Computed values

an O vacancy with added NH near the interface of amorphous La2O3 on amorphous SiO2 (0.5 Å into the amorphous La2O3 from interface 1) was studied in r2SCAN (remark: one site in one model; a nearby site is lower; a lower state of another sort isn't counted; a lower structure may be missing; the passivant doesn't stay bonded at the defect; its depth differs with its charge; not checked against measurements), where its BE relative to a free NH radical (positive = bound), charge state +2 initial and final equals 5.77 eV.

Within HSE06, an O-vacancy defect with NH added, near the a-HfO$_{2}$/a-InGa$_{3}$Zn$_{2}$O$_{8}$ heterointerface (0.2 Å from interface 1 on the amorphous HfO$_{2}$ side) (remark: one site in one model; includes a wider rearrangement of the stack; a lower structure may be missing; the passivant doesn't stay bonded at the defect; not checked against measurements) is found to have a binding energy E$_{B}$ relative to the NH radical in vacuum (electron chemical potential at the VBM of amorphous InGa$_{3}$Zn$_{2}$O$_{8}$, positive means bound) of 11.10 eV and a binding energy of NH relative to the free radical (Fermi energy at the centre of the band gap of amorphous InGa$_{3}$Zn$_{2}$O$_{8}$, positive if favourable) of 5.38 eV.

an O-vacancy defect with NH added, near the a-HfO$_{2}$/a-InGaZn$_{4}$O$_{7}$ heterointerface (0.6 Å from interface 1 on the amorphous InGaZn$_{4}$O$_{7}$ side) was studied in r2SCAN (remark: one site in one model; a nearby site is lower; a lower state of another sort isn't counted; includes a wider rearrangement of the stack; a lower structure may be missing; the passivant doesn't stay bonded at the defect; an unsure charge correction; its depth differs with its charge; not checked against measurements), where its binding energy E$_{B}$ relative to the NH radical in vacuum (electron chemical potential at the VBM of amorphous InGaZn$_{4}$O$_{7}$, positive means bound) equals 6.74 eV and its binding energy of NH relative to the free radical (Fermi energy at the centre of the band gap of amorphous InGaZn$_{4}$O$_{7}$, positive if favourable) equals 4.10 eV.

Within HSE06, an O vacancy with added NH near the interface of amorphous HfO2 on amorphous SiO2 (1.2 Å into the amorphous HfO2 from interface 1) (remark: one site in one model; not checked against measurements) is found to have a BE relative to a free NH radical (positive = bound), charge state 0 initial and final of 6.88 eV and an energy released on capture of a gas-phase NH radical (E$_{F}$ = E$_{VBM}$ + E$_{g}$ in amorphous HfO$_{2}$) of 6.88 eV.

Within r2SCAN, an O vacancy with added NH near the interface of SiO2 on Si(001) (model 2) (0.8 Å into the Si from interface 1) (remark: one site in one model; not checked against measurements) is found to have a BE relative to a free NH radical (positive = bound), charge state 0 initial and final of 5.05 eV, a binding energy (positive if bound) relative to a free NH radical, Fermi level at the VBM of Si of 5.05 eV, a binding energy (positive if bound) relative to a free NH radical, Fermi level at mid-gap of Si of 5.05 eV and an E$_{bind}$ (gas-phase NH radical reference, >0 = bound), E$_{F}$ = E$_{CBM}$ of Si of 5.05 eV.

V_O + NH near the interface of a-SiO$_{2}$ on a-InGaZnO$_{4}$ (model no. 2) (5.7 Å from interface 2 on the amorphous SiO$_{2}$ side) was studied in HSE06 (remark: one site in one model; a lower state of another sort isn't counted; not checked against measurements), where its binding energy E$_{B}$ relative to the NH radical in vacuum (electron chemical potential at the VBM of amorphous InGaZnO$_{4}$, positive means bound) equals 1.87 eV and its binding energy of NH relative to the free radical (Fermi energy at the centre of the band gap of amorphous InGaZnO$_{4}$, positive if favourable) equals 4.50 eV.